Calculated properties

Q: What does r2SCAN give for the (1 0 0) surface plane of barium manganese germanide BaMn₂Ge₂ in I4/mmm (8.1 Å thick film) (remark: doubtful: it includes the strain energy of another functional's geometry)?
A: The E_surf is 1.0 J m-2.

Q: What does WC give for the (101̄0) surface plane of palladium gold antimonide PdAuSb₂ in P3̄m1 (3.7 Å thick film) (remark: doubtful: it includes the strain energy of another functional's geometry)?
A: The E_surf is 0.5 J m-2.

Task: estimate the PBEsol result for the (110) surface of MgRuRhSi in F-43m (8.4 Å film).
Answer: E_surf 2.0 J m-2

Q: What does PET-OMat-S (machine-learned potential) give for the (112̄0) surface plane of Ru-Ir compound RuIr₃ in R3̄m (4.0 Å thick film)?
A: The E_surf is 2.8 J m-2.

Task: estimate the PET-MAD-S 1.6 (machine-learned potential) result for the (1 0 0) surface plane of barium indium telluride BaIn₂Te₄ in I422 (4.2 Å thick film).
Answer: E_surf 0.2 J m-2

Task: estimate the PBEsol result for the (1 0 1) surface plane of Y-Sc compound Y₄Sc₃ in I4/mmm (13.6 Å thick film).
Answer: E_surf 1.2 J m-2

Q: What does PBEsol give for the (1 0 0) surface plane of calcium yttrium selenide Ca₄YSe₅ in I4/m (9.2 Å thick film)?
A: The E_surf is 0.7 J m-2.

Q: What does LDA give for the (11-20) surface of SrPtSb in P-6m2 (6.8 Å film) (remark: doubtful: it includes the strain energy of another functional's geometry)?
A: The E_surf is 1.1 J m-2.

Task: estimate the HSE06 result for the (001) surface of MgAg8Sn2 in C2/m (12.7 Å film) (remark: doubtful: it includes the strain energy of another functional's geometry).
Answer: E_surf 0.7 J m-2

Task: estimate the PET-OMat-S (machine-learned potential) result for the (1 0 0) surface plane of beryllium silver tin sulfide BeAg₂SnS₄ in I4̄2m (7.9 Å thick film).
Answer: E_surf 0.7 J m-2

Task: estimate the HSE06 result for the (0 0 1) surface plane of Th-Pt compound ThPt₂ in I4/mmm (7.2 Å thick film) (remark: doubtful: it includes the strain energy of another functional's geometry).
Answer: E_surf 1.1 J m-2

Task: estimate the SG4 result for the (1 0 0) surface plane of lead tin selenide PbSn₄Se₅ in C2/m (6.1 Å thick film) (remark: doubtful: it includes the strain energy of another functional's geometry).
Answer: E_surf 0.4 J m-2

Task: estimate the LDA result for a (1 0 0)-oriented NbSiSb surface in P4/nmm (3.6 Å thick film) (remark: doubtful: it includes the strain energy of another functional's geometry).
Answer: E_surf 1.9 J m-2

Task: estimate the r2SCAN result for the (010) surface of Ba3Ga2Ge2 in Immm (7.5 Å film).
Answer: E_surf 0.9 J m-2

Task: estimate the LDA result for the (0 0 1) surface plane of clinocervantite (SbO₂) (9.1 Å thick film) (remark: doubtful: it includes the strain energy of another functional's geometry).
Answer: E_surf 1.5 J m-2

Q: What does PBEsol give for a (112̄0)-oriented Pd₂TeSe₆ surface in P3̄1m (13.4 Å thick film)?
A: The E_surf is 0.4 J m-2.

Q: What does WC give for the (1 0 0) surface plane of Er-Pt compound ErPt in Pnma (3.5 Å thick film) (remark: doubtful: it includes the strain energy of another functional's geometry)?
A: The E_surf is 1.3 J m-2.

Task: estimate the PET-OMAD-S (machine-learned potential) result for the (100) surface of SrCuPtGe2 in I-4m2 (8.6 Å film).
Answer: E_surf 0.9 J m-2

Task: estimate the SevenNet-l3i5 (machine-learned potential) result for the (1 1 0) surface plane of cesium silver rhodium fluoride Cs₂AgRhF₆ in Fm3̄m (12.4 Å thick film).
Answer: E_surf 0.3 J m-2

Task: estimate the PBEsol result for the (0 0 1) surface plane of hafnium nickel telluride HfNi₂Te₃ in C2/m (21.3 Å thick film).
Answer: E_surf 0.5 J m-2

Q: What does PBEsol give for the (1 0 1) surface plane of Hf-Nb-Zn compound Hf₂Nb₂Zn in I4/mmm (9.8 Å thick film)?
A: The E_surf is 2.4 J m-2.

Q: What does PBEsol give for the (0 0 1) surface plane of W-Pt-Ni compound W₂Pt₄Ni₃ in C2/m (15.1 Å thick film)?
A: The E_surf is 2.7 J m-2.

Task: estimate the SCAN+rVV10 result for the (100) surface of Mg2Cd3Se2Te3 in Imm2 (8.9 Å film) (remark: doubtful: it includes the strain energy of another functional's geometry).
Answer: E_surf 0.4 J m-2

Task: estimate the r2SCAN+D3(BJ)-ATM+SOC result for the (1 0 0) surface plane of yttrium bismuth selenide Y₅Bi₄Se in I4/m (19.4 Å thick film) (remark: doubtful: it includes the strain energy of another functional's geometry).
Answer: E_surf 0.9 J m-2

Q: What does HSE06 give for the (1 0 0) surface plane of platinum germanide Pt₈Ge in I4/mmm (8.3 Å thick film) (remark: doubtful: it includes the strain energy of another functional's geometry)?
A: The E_surf is 1.8 J m-2.

Q: What does optB88-vdW give for the (1 0 0) surface plane of Ca-Pt-In compound Ca₂Pt₂In in C2/c (9.7 Å thick film) (remark: doubtful: it includes the strain energy of another functional's geometry)?
A: The E_surf is 1.1 J m-2.

Task: estimate the HSE12s result for the (101̄0) surface plane of La-Pd-Ni-Sn compound La₃Pd₂NiSn₃ in P6̄2m (13.1 Å thick film) (remark: doubtful: it includes the strain energy of another functional's geometry).
Answer: E_surf 1.1 J m-2

Q: What does r2SCAN give for a (0 1 0)-oriented Pb₅Se₃Te₂ surface in Immm (12.5 Å thick film)?
A: The E_surf is 0.2 J m-2.

Q: What does WC give for the (0 1 0) surface plane of Au-Cu compound Au₂Cu in Pnma (6.0 Å thick film) (remark: doubtful: it includes the strain energy of another functional's geometry)?
A: The E_surf is 1.6 J m-2.

Task: estimate the r2SCAN result for a (0 1 0)-oriented Y₆Sb₅Se surface in C2/m (12.8 Å thick film).
Answer: E_surf 1.2 J m-2

Task: estimate the PBEsol result for a (1 0 0)-oriented Ga₂STe₂ surface in Imm2 (8.2 Å thick film).
Answer: E_surf 0.4 J m-2

Q: What does PBEsol give for the (110) surface of Y2PtAl in P4/mmm (7.5 Å film)?
A: The E_surf is 1.3 J m-2.